DFT results

* InB2N3 (R32): r²SCAN+D3(BJ) crystallographic density Dx 3.528 g/cm3, average distance from each atom to its closest neighbor 1.564 Å, a 4.425 Å, mean distance between the indium site and the 3 closest atoms 2.145 Å
* Ge₃Hf₃N₈ (R3): PBE crystallographic density Dx 7.536 g/cm3, average distance from each atom to its closest neighbor 1.909 Å, a 10.12 Å, c-axis length 6.447 Å, mean distance between the hafnium site and the 4 closest atoms 2.036 Å
* ordered In₀.₅Al₀.₅SbN₂ (P4̄m2): r²SCAN crystallographic density Dx 5.904 g/cm3, average distance from each atom to its closest neighbor 2.107 Å, a 3.482 Å, c-axis length 10.24 Å, mean distance between the antimony site and the 4 closest atoms 2.278 Å
* CuRu (Pm-3m): PBE crystallographic density Dx 10.55 g/cm3, average distance from each atom to its closest neighbor 2.562 Å, a 2.959 Å, mean distance between the copper site and the 8 closest atoms 2.562 Å
* ScTaMo4 (F-43m): PBE crystallographic density Dx 9.608 g/cm3, average distance from each atom to its closest neighbor 2.803 Å, a 7.498 Å, mean distance between the molybdenum site and the 6 closest atoms 2.651 Å
* B1 SrSe, +2% biaxial strain in the (001) plane: PBEsol crystallographic density Dx 4.497 g/cm3, average distance from each atom to its closest neighbor 3.081 Å, shortest Sr–neighbor distance in the first coordination shell 3.081 Å, longest Sr–X distance (X = first-shell neighbor) 3.160 Å, strain perpendicular to the (001) plane -0.546 % [experimental value: unstrained SrSe (NaCl type, Fm-3m): density 4.53 g/cm³ (calculated (X-ray) density)]
* ZrTiN2 (Cm): r²SCAN crystallographic density Dx 6.345 g/cm3, average distance from each atom to its closest neighbor 2.147 Å, a 13.68 Å, lattice parameter b 3.141 Å, c-axis length 6.274 Å, lattice parameter β (conventional cell) 103.3 deg
* D022 TiAl3 (I4/mmm): r²SCAN crystallographic density Dx 3.422 g/cm3, average distance from each atom to its closest neighbor 2.702 Å, a 3.821 Å, c-axis length 8.562 Å, minimum nearest-neighbour distance for Al 2.702 Å [experimental value: density 3.3 g/cm³, a = 3.848 Å (tetragonal)]
* Ga₄Pt (Ccce): PBEsol crystallographic density Dx 8.894 g/cm3, average distance from each atom to its closest neighbor 2.570 Å, a 5.599 Å, lattice parameter b 11.54 Å, c-axis length 5.478 Å, mean distance between the gallium site and the 4 closest atoms 2.632 Å
* ReWSe₄ (P6̄m2): rev-vdW-DF2 crystallographic density Dx 9.307 g/cm3, average distance from each atom to its closest neighbor 2.540 Å, a 3.306 Å, c-axis length 12.93 Å, mean distance between the selenium site and the 3 closest atoms 2.540 Å
* AsB3 (Cm): rVV10 crystallographic density Dx 3.428 g/cm3, average distance from each atom to its closest neighbor 1.760 Å, a 8.404 Å, lattice parameter b 3.035 Å, lattice parameter β (conventional cell) 105.7 deg, mean distance between the boron site and the 3 closest atoms 1.778 Å
* NaSbTe₂ (P4/mmm): PBEsol crystallographic density Dx 5.669 g/cm3, average distance from each atom to its closest neighbor 3.052 Å, a 4.381 Å, c-axis length 6.103 Å, minimum nearest-neighbour distance for Na 3.052 Å [experimental value: NaSbTe2 (cubic, Fm-3m): density 5.24 g/cm³ (calculated from lattice parameters; quenched, metastable)]
* GaW₄S₈ (F4̄3m), +1.5% biaxial strain in the (001) plane: PBE crystallographic density Dx 7.357 g/cm3, average distance from each atom to its closest neighbor 2.354 Å, shortest S–neighbor distance in the first coordination shell 2.342 Å, longest S–X distance (X = first-shell neighbor) 2.626 Å, strain perpendicular to the (001) plane -1.463 %
* ordered Mg₀.₅Cd₀.₅Te (P3m1): PBE crystallographic density Dx 4.599 g/cm3, average distance from each atom to its closest neighbor 2.834 Å, a 4.644 Å, c-axis length 7.577 Å, mean distance between the tellurium site and the 4 closest atoms 2.843 Å
* Ta₂CaO₆ (P4₂/mnm): PBE crystallographic density Dx 7.113 g/cm3, average distance from each atom to its closest neighbor 2.035 Å, a 4.913 Å, c-axis length 9.632 Å, mean distance between the calcium site and the 6 closest atoms 2.332 Å
* AlLiO₂ (P3m1): PBE crystallographic density Dx 2.663 g/cm3, average distance from each atom to its closest neighbor 1.783 Å, a 3.065 Å, c-axis length 5.051 Å, mean distance between the aluminum site and the 4 closest atoms 1.831 Å [experimental value: AlLiO2 (phase not stated): density 2.55 g/cm³]
* MoWCrC₂ (R3m): PBE crystallographic density Dx 10.75 g/cm3, average distance from each atom to its closest neighbor 2.063 Å, a 2.984 Å, c-axis length 21.38 Å, mean distance between the chromium site and the 3 closest atoms 1.941 Å
* MoZrPCl (Pmm2): PBE+D3(BJ) crystallographic density Dx 6.270 g/cm3, average distance from each atom to its closest neighbor 2.521 Å, a 3.213 Å, lattice parameter b 3.442 Å, c-axis length 6.073 Å, mean distance between the chlorine site and the 4 closest atoms 2.653 Å
* WSi₂C₃ (P3m1): PBE crystallographic density Dx 6.770 g/cm3, average distance from each atom to its closest neighbor 1.922 Å, a 3.105 Å, c-axis length 16.22 Å, mean distance between the tungsten site and the 4 closest atoms 2.053 Å
* InBiSe₂Te (R3m): PBE+D3(BJ) crystallographic density Dx 7.095 g/cm3, average distance from each atom to its closest neighbor 2.883 Å, a 4.170 Å, c-axis length 28.41 Å, mean distance between the indium site and the 6 closest atoms 2.912 Å
* C₇Si₅ (P3m1): PBEsol crystallographic density Dx 3.332 g/cm3, average distance from each atom to its closest neighbor 1.777 Å, a 2.603 Å, c-axis length 19.07 Å, mean distance between the carbon site and the 4 closest atoms 1.646 Å
* BeMgSe₂ (P6₃mc): PBE crystallographic density Dx 3.616 g/cm3, average distance from each atom to its closest neighbor 2.330 Å, a 3.926 Å, c-axis length 13.16 Å, mean distance between the beryllium site and the 4 closest atoms 2.332 Å
* L10 FeNi (P4/mmm), started as P4/mmm: PBEsol crystallographic density Dx 8.847 g/cm3, average distance from each atom to its closest neighbor 2.466 Å, a 2.466 Å, c-axis length 3.534 Å, minimum nearest-neighbour distance for Ni 2.466 Å [experimental value: a = 2.533, c = 3.582 Å (tetrataenite, tetraauricupride type, primitive tetragonal cell, Z=1); FeNi (tetrataenite, P4/mmm): density 8.28 g/cm³]
* Mg₃CTe (Pm3̄m), +1.6% biaxial strain in the (001) plane: PBEsol crystallographic density Dx 3.892 g/cm3, average distance from each atom to its closest neighbor 2.422 Å, shortest Te–neighbor distance in the first coordination shell 3.164 Å, longest Te–X distance (X = first-shell neighbor) 3.204 Å, strain perpendicular to the (001) plane -0.968 %